formula & symmetry & system & theory & remark & specific surface energy [J/m²] & expt. \\
\hline
(110) fluorite-type PtAl$_2$ surface & Fm$\bar{3}$m & 6.3 Å film & PBE & - & 1.37 & - \\
(11$\bar{2}$0) Li$_2$HfF$_6$ surface & P$\bar{3}$1m & 10.1 Å film & PBEsol & doubtful: it includes the strain energy of another functional's geometry & 0.90 & - \\
(001) Hf$_2$TiN$_3$ surface & Immm & 14.0 Å film & PBEsol & - & 3.14 & - \\
(100) InBi surface & P4/nmm & 12.4 Å film & AM05 & doubtful: it includes the strain energy of another functional's geometry & 0.45 & - \\
(11$\bar{2}$0) 2H-GaP surface & - & 3.8 Å film & PET-OMAD-S (machine-learned potential) & - & 0.70 & GaP (zinc-blende, F-43m): surface energy 1.9 J/m² ((110) face) \\
(11$\bar{2}$0) RhPt surface & R$\bar{3}$m & 6.9 Å film & PET-MAD-S 1.6 (machine-learned potential) & - & 2.32 & - \\
marcasite FeTe2 & Pnnm & (001) surface, 11.5 Å film & r2SCAN & doubtful: it includes the strain energy of another functional's geometry & 1.07 & - \\
(110) AgCuNiSn surface & F$\bar{4}$3m & 8.9 Å film & MACE-MPA-0 (machine-learned potential) & - & 0.76 & - \\
(10$\bar{1}$0) MnPdTe$_2$ surface & P$\bar{3}$m1 & 7.1 Å film & PBEsol & - & 0.52 & - \\
(11$\bar{2}$0) w-AlN surface & - & 9.4 Å film & r2SCAN+D4 & - & 2.72 & - \\
Cu2O & Pn-3m & (111) surface, 12.1 Å film & MACE-MPA-0 (machine-learned potential) & - & 0.78 & - \\
(11$\bar{2}$0) Ta$_2$CSe surface & P$\bar{6}$m2 & 6.4 Å film & SevenNet-0 (machine-learned potential) & - & 1.27 & - \\
ZrTiGeSi3 & C2 & (100) surface, 6.6 Å film & PET-OMat-S (machine-learned potential) & - & 1.50 & - \\
HfTiO4 & P21/m & (010) surface, 7.3 Å film & PBE & doubtful: the cells may differ in a second way, such as a distortion that only some of them made, so their differences needn't come from the stated change & 0.48 & - \\
SrAuSi3 & I4mm & (100) surface, 8.9 Å film & PBE & - & 0.68 & - \\
ScTaAl2 & Pmn21 & (100) surface, 7.6 Å film & PBEsol & - & 1.56 & - \\
(010) Co$_9$Cu surface & Amm2 & 6.3 Å film & LDA & doubtful: it includes the strain energy of another functional's geometry & 3.97 & - \\
(110) zinc-blende AlP surface & - & 9.7 Å film & PBE & - & 0.90 & - \\
(11$\bar{2}$0) NbAl surface & P$\bar{6}$m2 & 5.9 Å film & PET-OMat-S (machine-learned potential) & - & 1.69 & - \\
CdCl2 & Pnnm & (001) surface, 9.7 Å film & PBEsol & - & 0.35 & - \\
(100) TiPdSi$_2$ surface & P2$_1$/m & 9.7 Å film & PET-OMat-S (machine-learned potential) & - & 1.18 & - \\
low cristobalite (SiO$_2$) & - & (100) face, 10.2 Å film & LDA & doubtful: it includes the strain energy of another functional's geometry & 2.15 & SiO2 (amorphous): mean surface energy 0.26 J/m² (siloxane (Si-O-Si) surface) \\
(110) MgAg surface & Pm$\bar{3}$m & 6.9 Å film & MACE-MPA-0 (machine-learned potential) & - & 0.78 & - \\
(001) CoPdSi$_2$ surface & P2$_1$ & 13.8 Å film & PET-MAD-S 1.6 (machine-learned potential) & - & 1.30 & - \\